Simulation summary

Formula; Space group; Case; Theory; Remark; Result
zinc blende GeSi; -; nickel atom occupying a silicon lattice site (NiSi), an ordered alloy, charge -2, spin 1, about C3v symmetry, nucleus: Ge with 1 Ni at 2.33 Å and 3 Si at 2.39 to 2.41 Å, 2.33 Å from the atom with the most spin, mean of 3 alike; PBEsol on HSE06 geometries; not a gapped ground state in this method; net spin on the atom (in its Voronoi cell) 0.141 electrons
O diffusion along the coincidence interface of Ir(111) with N-terminated wurtzite AlN(000-1); -; near-coincidence 4:3 cell, rotated through 30°, AlN layer under 1% and 1% in-plane strain; RPBE; "the same calculation in r2SCAN missed its lab check; an idealized interface; metastable, as the host can rebuild around the defect"; "activation energy including any defect formation (along [-101]) 0.81 eV; activation energy including any defect formation (along [1-21]) 0.81 eV; activation energy in the easiest direction minus the bulk's -1.82 eV; activation energy in the easiest direction minus the bulk's, plus the segregation energy -3.75 eV"
monoclinic hafnia; P2₁/c, monoclinic; carbon–lanthanum defect pair (CO–LaHf), charge-state-specific ground-state geometry; DD-r2SCAN; "the supercell may bias an open shell's anisotropy; not checked against measurements"; "slope of the formation energy with tensile biaxial strain in the (001) plane (charge 0) -253 meV/%; slope of the formation energy with tensile strain under uniaxial stress along [100] (charge 0) -68 meV/%"
the aqueous cleavage of the Si-O bond of Si(OH)3-OPO(OH)2 (a cluster model of phosphosilicate glass) by OH⁻ with N(CH3)4⁺; -; 3 further explicit waters, etchant at 1 mol/L, its parts already together, associative path; LC-ωPBE-D3(BJ)/SMD//B3LYP-D4; this method missed its lab check; "Gibbs energy barrier at 25 °C (largest rise from the reactants or any minimum reached first) 51.6 kJ/mol; log10 of the Eyring rate per bond in s⁻¹ (25 °C, 1 mol/L of preassociated etchant) 3.8"
the gas-phase dissociative electron attachment e⁻ + TiCl3(hfac) → TiCl3 + hfac⁻; -; hfac: hexafluoroacetylacetonato; PBE0-D3(BJ)//ωB97X-D3(BJ); not checked against measurements; thermochemical threshold energy at 0 K -0.30 eV
monoclinic gallium(III) oxide; -; potassium atom occupying a gallium lattice site (KGa), charge -1, spin 1/2, on the Ga site with 6 O at a mean 2.00 Å, about C1 symmetry, nucleus: Ga with 6 O at 1.93 to 2.08 Å, 3.26 Å from the atom with the most spin; PBEsol on HSE06 geometries; "this charge is never the stable one; the isotropic part lacks core polarization"; "isotropic ⁶⁹Ga hyperfine coupling a -16.8 MHz; axial ⁶⁹Ga hyperfine coupling b (A∥ = a + 2b) 0.29 MHz"
interstitial H near the interface of pseudomorphic Al0.5Ga0.5N on GaN(0001); -; 2.4 Å into the Al0.5Ga0.5N from interface 1, the Ga face, (0001), of GaN against Al0.5Ga0.5N, bonded to 1 N at charge +1, bonded to 1 Al + 2 Ga at charge -1; HSE06; "one site in one model; one charge is only metastable; this method missed its lab check"; "transition level above valence band of GaN (+1/0) 3.56 eV; transition level below conduction band of GaN (+1/0) -0.35 eV; transition level above valence band of Al0.5Ga0.5N (+1/0) 3.86 eV; transition level below conduction band of Al0.5Ga0.5N (+1/0) 0.29 eV"
AlAs (F-43m) with Zn on 6.25% of the Al sites (1.4×10²¹ cm⁻³); -; periodic array of neutral dopants, at the undoped r2SCAN lattice, no spin-orbit coupling; r²SCAN; not checked against measurements; "shift of the valence band edge on doping (aligned at the host's cores) 0.171 eV; spectral weight kept by the valence band edge 92 %; share of the valence band edge on Zn 4.5 %; shift of the conduction band edge on doping (aligned at the host's cores) 0.121 eV; spectral weight kept by the conduction band edge 99 %; share of the conduction band edge on Zn 2.7 %"